KI (1 1 0) in Pm-3m, 15.4 Å thin film; PBE; surface energy 0.1 J/m2; vs experimental value: KI (Fm-3m): surface energy = 0.139 J/m² ((001) face, extrapolated to 0 K, cleavage or contact angle)